Simulation summary

Task: estimate the r2SCAN+rVV10 result for the reaction Ni(CO)4 → Ni(CO)3* + CO* (dissociative adsorption) on pristine Al(111) surface (1.10 nm² cell).
Answer: zero-point correction to the adsorption energy before reaction -0.03 eV and zero-point correction to the reaction energy (from the separated reactants to the product) -0.05 eV